Simulation summary

| compound | space group | case | functional | result |
|---|---|---|---|---|
| ordered CdS$_{0.5}$Te$_{0.5}$ | P$\bar{4}$m2 | -0.75% biaxial strain parallel to (001) | PBE+D3(BJ) | strain-induced change in total energy 0.515 meV per atom; mean in-plane stress σ$_{∥}$ (positive = tensile) -0.302 GPa |
| Nowotny–Juza lithium zinc phosphide | - | ε = -1.5% along [001], all other strain components zero | rev-vdW-DF2 | strain-induced change in total energy 1.402 meV per atom; tension-positive uniaxial stress -1.919 GPa |
| CuAu-ordered In$_{0.5}$Ga$_{0.5}$P | - | +1.5% biaxial strain parallel to (001) | GFN1-xTB (tight binding) | strain-induced change in total energy 3.123 meV per atom; mean in-plane stress σ$_{∥}$ (positive = tensile) 1.371 GPa |
| wurtzite indium nitride | - | +3% biaxial strain parallel to (0001) | GFN1-xTB (tight binding) | strain-induced change in total energy 12.46 meV per atom; mean in-plane stress σ$_{∥}$ (positive = tensile) 3.699 GPa |
| AlB$_{2}$N$_{2}$P | P3m1 | +1.5% (0001) biaxial strain, out-of-plane dimension fixed | DFT-LDA | strain-induced change in total energy 6.224 meV per atom; mean in-plane stress σ$_{∥}$ (positive = tensile) 6.912 GPa |
| rock salt magnesium oxide | - | sheared by +3.38% between the [001] and [110] axes | rigid-ion Morse (force field) | strain-induced change in total energy 3.572 meV per atom; shearing stress 3.555 GPa |
| rock-salt BaTe | Fm-3m | +1.5% uniaxial strain along [110] | MACE-MPA-0 (machine-learned potential) | strain-induced change in total energy 1.230 meV per atom; tension-positive uniaxial stress 0.593 GPa |
| GeSiC2 | R3m | +3% biaxial strain in the (0001) plane | GGA-PBEsol | strain-induced change in total energy 29.30 meV per atom; mean in-plane stress σ$_{∥}$ (positive = tensile) 12.91 GPa |
| MgGeN2 | P3m1 | +3% biaxial strain in the (0001) plane, other dimensions held | GGA-PBEsol | strain-induced change in total energy 20.92 meV per atom; mean in-plane stress σ$_{∥}$ (positive = tensile) 8.953 GPa |
| zinc-blende AlAs | F-43m | -1.2% uniaxial strain along [110] | PET-OMAD-S (machine-learned potential) | strain-induced change in total energy 1.089 meV per atom; tension-positive uniaxial stress -1.233 GPa |
| zinc blende indium phosphide | - | under uniaxial strain of +1.5% in the [001] direction | GGA-PBEsol | strain-induced change in total energy 1.022 meV per atom; tension-positive uniaxial stress 0.884 GPa |
| CsCl-type IrAl | - | -1.5% (001) biaxial strain, out-of-plane dimension fixed | PET-OMat-S (machine-learned potential) | strain-induced change in total energy 10.07 meV per atom; mean in-plane stress σ$_{∥}$ (positive = tensile) -8.143 GPa |